DFT results

- m-ZrO2 (-111) slab in vacuum (P21/c, 6 cation layers), no adsorbates, 1 Ce_Zr per 44 Å² supercell, dopants in the second cation plane: one-shot HSE06 on r2SCAN+rVV10 orbitals and geometries (remark: not checked against measurements; the k-mesh can miss a band edge) depth of the valence band maximum below the vacuum level of the face near the dopants 7.58 eV, energy from the valence band maximum to the vacuum level at the far face 7.60 eV, χ (dopant-side surface) 2.90 eV, electron affinity (EA) at the face farther from the dopants 2.91 eV, computed electronic band gap (counting any surface states) 4.7 eV
- m-Hf0.5Zr0.5O2 (-111) slab in vacuum (P21/c, 6 cation layers), Hf and Zr in alternate planes, 2×1 cell, bare, doped with 2 La for Hf and 1 O vacancy per 88 Å² cell, dopants in the second cation layer: r2SCAN+rVV10 (remark: not checked against measurements; the k-mesh can miss a band edge) depth of the valence band maximum below the vacuum level of the face near the dopants 6.65 eV, energy from the valence band maximum to the vacuum level at the far face 6.82 eV, χ (dopant-side surface) 3.09 eV, electron affinity (EA) at the face farther from the dopants 3.27 eV, computed electronic band gap (counting any surface states) 3.6 eV
- free-standing (101) slab of polar orthorhombic (Pca21) ZrO2 with 8 cation layers, bulk polarization along c, 1×2 supercell, F⁻ bound to the positive termination and F in place of O on the negative one, 3 of each per 74 Å² cell: r2SCAN+rVV10 (remark: the same calculation in HSE06 missed its lab check; the k-mesh can miss a band edge) IP (bulk VBM, P⁻ surface) 7.33 eV
- T-phase (P42/nmc) Hf0.5Zr0.5O2 (101) film with 3 layers of metal ions and vacuum on both sides, indexed on a 3.6 × 3.6 × 5.2 Å cell, Hf and Zr in alternate planes, in-plane lattice relaxed, with areas as cut, bare: HSE06 on r2SCAN+rVV10 geometries (remark: this method missed its lab check; the k-mesh can miss a band edge) ionisation potential from the bulk valence band maximum at the higher-vacuum-level face 8.26 eV, E_vac − E_VBM(bulk) on the side with the lower vacuum level 8.23 eV